{"compound": "Ba4Mo2S5O3", "space_group": "C2/m, No. 12", "method": "GGA-PBEsol", "remark": "doubtful: the cell and its end members may not have kept one structure", "excess enthalpy over a mechanical mixture of I4/mmm Ba2MoO4 and I4/mmm Ba2MoS4 [meV atom⁻¹]": 14.18}